Simulation summary

Formula  System  Functional  Remark  Log10 of the uptake rate on Mo(110) over that on Si3N4 (150 °C)  Log10 of the uptake rate on Mo(110) over that on Si3N4 (250 °C)  Log10 of the uptake rate on Mo(110) over that on Si3N4 (350 °C)
clean Mo(110) vs. a-Si₃N₄, σ(NH₂) = 4.3 nm⁻², σ(NH) = 4.3 nm⁻²  initial uptake of bis(tert-butylimido)bis(dimethylamido)molybdenum after the inhibitor 3-hexyne (100 Pa; a layer with a one-molecule gap in each cell wherever it stays), precursor gas at 10 Pa  transition-state theory on optB88-vdW//r2SCAN+rVV10 (no better than guessing on published processes)  r2SCAN+rVV10 missed its lab check on sticking probabilities; first steps on ideal surfaces, not a film's selectivity; one patch of a glass that a learned potential made; the slab has a lower form; this approach missed its lab check on selectivity; uptake on Mo(110) is rough  -32.2  -26.5  -22.6